Computed values

B3LYP-D4/C-PCM with no outer waters gives aqueous-phase [In(NH2OH)(H2O)5]3+ (octahedral, singlet, ligand bound by 1 O on N, protonated at amine N; ligand, in any protonation state: hydroxylamine) a bond length from In to the ligand's O on N of 2.117 Å, a distance from In to the nearest coordinated water oxygen of 2.196 Å and a maximum In–O(water) bond length of 2.235 Å.